{"formula": "Mg2TiGeO6", "sg": "R3", "case": "neutral point defect V_Mg (site 2 of 2), 40-atom cell, chemical potentials of the pure elements", "xc": "r²SCAN", "formation energy E_f [eV]": 9.72}
{"formula": "Mg3ZnSe4", "sg": "Pm-3m", "xc": "SevenNet-l3i5 (machine-learned potential)", "bulk modulus B [GPa]": 67}
{"formula": "HfZrTi2O8", "sg": "Pm", "case": "neutral point defect V_O (site 3 of 8), 24-atom cell, chemical potentials of the pure elements", "xc": "r²SCAN", "remark": "doubtful: it includes the strain energy of another functional's geometry", "formation energy E_f [eV]": 6.09}
{"formula": "cubic Na3SbSe4", "case": "point defect As_Se, 1-in-16 replacement", "xc": "PBEsol", "length of lattice vector a [angstrom]": 7.390, "average distance from the dopant site to its nearest neighbor [angstrom]": 2.544, "relative change in mean atomic volume [%]": -0.701}
{"formula": "diamond-cubic Ge", "case": "point defect As_Ge, 1-in-32 replacement", "xc": "r²SCAN", "substitution energy [eV]": 0.72}
{"formula": "C14 HfAl2", "sg": "P63/mmc", "case": "(10-10) surface, 4.5 Å film", "xc": "PBE", "DOS within ~0.2 eV of E_F [states/eV per atom]": 0.780}
{"formula": "defect chalcopyrite MnGa2S4", "xc": "mBJ", "maximum local spin moment [μB]": 4.384}
{"formula": "(11-20) LiNbO3-type LiTaO3 surface", "case": "film thickness 5.1 Å", "xc": "RPBE", "IP [eV]": 6.04}
{"formula": "(110) rock-salt BaO surface", "sg": "Fm-3m", "case": "film thickness 11.9 Å", "xc": "PBE", "mean distance to the closest neighbouring atom [angstrom]": 2.568, "film thickness measured between the outermost atomic centers [angstrom]": 9.912, "closest atom–atom distance [angstrom]": 2.532}
{"formula": "Ta2NbC2Si", "sg": "I4mm", "case": "Mo substituting for Nb, 1 in 5", "xc": "PBE", "substitution energy [eV]": 0.84}
{"formula": "VCoCr2Cl12", "case": "two-dimensional (2D) nanosheet", "xc": "PBEsol", "IP [eV]": 5.77}
{"formula": "Zr2CN", "sg": "P-3m1", "case": "neutral point defect V_Zr (next to 3 C and 3 N), periodic cell with 36 atoms", "xc": "PBE", "DOS within ~0.4 eV of E_F [states/eV per atom]": 0.253}
{"formula": "SnSi11", "sg": "Cm", "case": "neutral point defect V_Si (site 11 of 11), Si-rich limit, 36-atom supercell", "xc": "PET-MAD-S 1.6 (machine-learned potential)", "formation energy E_f [eV]": 1.50}
{"formula": "GdN", "case": "(001) thin film, ~10 Å thick, outermost Gd replaced by Ti", "xc": "PBE", "total magnetic moment per atom [Bohr magnetons per atom]": 1.78}
{"formula": "(11-20) hexagonal diamond Si surface", "case": "5.7 Å layer with hydrogen surface passivation", "xc": "HSE06@PBE", "electron affinity χ [eV]": 2.74}
{"formula": "GeSb2Te4", "sg": "R3m", "case": "sheet, 1 layer", "xc": "PET-OMAD-S (machine-learned potential)", "remark": "doubtful: it includes the strain energy of another functional's geometry", "formation energy from the elements [eV atom⁻¹]": -0.08}
{"formula": "AgCu2Al", "sg": "P3m1", "case": "neutral point defect Cu_Al, periodic cell with 36 atoms", "xc": "PBE", "DOS within ~0.4 eV of E_F [states/eV per atom]": 0.327}
{"formula": "Ga3Al2P4As", "sg": "Cm", "case": "neutral point defect V_P (site 3 of 4), periodic cell with 30 atoms", "xc": "PBE", "net μ_spin per cell [μB]": 1, "maximum local spin moment [μB]": 0.112}
{"formula": "Fe2CoNi2", "sg": "I4/mmm", "xc": "PBEsol", "cell volume per atom [Å3/atom]": 10.7}
{"formula": "(001) PdNiGe surface", "sg": "P4/nmm", "case": "film thickness 12.4 Å", "xc": "PBEsol", "DOS within ~0.2 eV of E_F [states/eV per atom]": 0.200}
{"formula": "InBiSb2Te6", "case": "sheet", "xc": "rSCAN", "remark": "doubtful", "IP [eV]": 5.37}
{"formula": "half-Heusler YPdSb", "sg": "F-43m", "case": "neutral point defect Pd_i, 24-atom cell, chemical potentials of the pure elements", "xc": "rVV10", "remark": "doubtful: it includes the strain energy of another functional's geometry", "formation energy E_f [eV]": 0.50}
{"formula": "Ga2NAs", "case": "(11-20) thin film, ca. 7 Å thick, in the ordered crystal's own setting, outermost As sites occupied by Sb", "xc": "LDA", "IP [eV]": 4.92}
{"formula": "BaPd2As2", "sg": "P2/m", "case": "neutral point defect V_Pd, 30-atom cell, chemical potentials of the pure elements", "xc": "PBE", "remark": "doubtful: it includes the strain energy of another functional's geometry", "formation energy E_f [eV]": 0.56}